When an Ir atom (bonded to 9 C) of intact adsorbed (1,5-cyclooctadiene)(ethylcyclopentadienyl)iridium on (111) surface of iridium with 25% of its fcc hollows occupied by oxygen in a 2×2 superstructure (0.98 nm⁻² coverage) is calculated with RPBE ΔSCF on r²SCAN+rVV10 geometries (remark: not checked against measurements; less sure for a transition metal in a compound), the core-level Ir 4f7/2 binding-energy shift (relative to Ir bonded to 9 C in gaseous Ir(EtCp)(cod), after adding the adsorbate-free surface's work function) is 0.66 eV.